First-principles data

[HSE06 on r2SCAN+rVV10 geometries] the 180° domain wall on (010) in polar orthorhombic (Pca21) Hf0.944La0.028Ta0.028O2, with the tetragonal pattern kept and the polar layers in register, one random arrangement of 216 sites (remark: not checked against measurements; a layer may have turned towards the monoclinic phase): σDW = 366 mJ/m²
[r2SCAN on r2SCAN+rVV10 geometries] the 180° domain wall on (10-10) in wurtzite Ga0.833La0.167N, the zigzag inversion boundary IDB*, one random arrangement of 216 sites (remark: not checked against measurements): σDW = 209 mJ/m², mean energy barrier for one-step propagation of a planar domain wall = 481 mJ/m²
[HSE06 on r2SCAN+rVV10 geometries] (010) 180° domain wall in orthorhombic Pca21 Zr0.982Si0.018O2, Pbca-type wall with reversal of the tetragonal pattern, polar layer facing polar layer, one random supercell of 168 sites (remark: not checked against measurements): σDW = 8 mJ/m²
[HSE06 on r2SCAN+rVV10 geometries] the 180° domain wall on (010) in polar orthorhombic (Pca21) HfO2, with the tetragonal pattern reversed and the polar layers in register, which is locally Pbca, strained across the polar axis by +1.5% along a and 0% along b (remark: not checked against measurements): σDW = 1.1 mJ/m²